DFT results

CdNa2Se4Si in I-42m, (100) slab, 11.2 Å slab by DFT (LDA) → electron affinity 4.21 eV
Ca2SrTe3 in P-3m1, (11-20) slab, 13.6 Å slab by HSE12s+SOC → electron affinity 2.48 eV
AgInTe2 in Pna21, (010) surface, 4.5 Å film by r2SCAN+D3(BJ)-ATM → electron affinity 3.57 eV
AsP5, neutral P-on-As antisite in a sheet, 30-atom cell by DFT-r2SCAN (remark: doubtful) → electron affinity 4.14 eV
cesium tetrafluoroantimonate(III) (CsSbF4) in C2, (100) slab, 3.8 Å slab by DFT (LDA) → electron affinity 3.11 eV
Sb6SeTe8 in C2/m, freestanding sheet, 1 ML by HSE06+D3 → electron affinity 4.20 eV
La2Ti2O7 in C2/m, (110) surface, 17.3 Å film by DFT-HSE06 → electron affinity 1.66 eV
PtTeCl2, neutral Te vacancy in a sheet, 32-atom cell by WC → electron affinity 5.03 eV
tin(II) iodide (SnI2) in C2/m, freestanding sheet, 2L by DFT-r2SCAN → electron affinity 3.69 eV
PRhSe in P2_13, (001) slab, 11.6 Å slab by AM05 → electron affinity 4.72 eV
CdK2S4Sn in I-4, (100) slab, 14.5 Å slab by DFT-HSE06 → electron affinity 3.51 eV
MgTe3Zn2 in I-4m2, (100) slab, 6.5 Å slab by WC → electron affinity 3.58 eV
ordered Sn0.5Ge0.5Se in P2_1/m, freestanding sheet, 1 ML by DFT-r2SCAN → electron affinity 3.32 eV
ordered CdS0.2Se0.8 in I-4, (100) slab, 4.8 Å slab by DFT-PBEsol → electron affinity 4.37 eV
BiBrMnS2 in C2/m, (100) slab, 18.7 Å slab by HISS (remark: not the ground state) → electron affinity 3.74 eV
CsTeTl in P3m1, (11-20) slab, 7.5 Å slab by r2SCAN+SOC → electron affinity 2.19 eV
CaCoF4 in I41/a, (101) surface, 9.4 Å film by DFT-HSE06 → electron affinity 1.11 eV
ordered Mg0.4Cd0.6S0.6Se0.4 in Imm2, (100) slab, 4.2 Å slab by SG4 → electron affinity 3.41 eV
ordered InP0.25As0.75 in Cm, (010) slab, 6.4 Å slab by DFT-PBEsol → electron affinity 4.59 eV
Sn4GeSSe9 in Cm, sheet, 1 layer by r2SCAN+D3(BJ) (remark: doubtful) → electron affinity 5.41 eV
Cd2HgSe2Te in Cm, (010) slab, 8.8 Å slab by SG4 → electron affinity 4.20 eV
HSe2V, neutral selenium vacancy in a sheet, supercell size: 48 atoms by DFT (LDA) → electron affinity 5.04 eV
InCl3, sheet by MGGAC → electron affinity 3.71 eV
AlGaSe3 in Cmc2_1, freestanding sheet, 3L by HISS+SOC → electron affinity 3.82 eV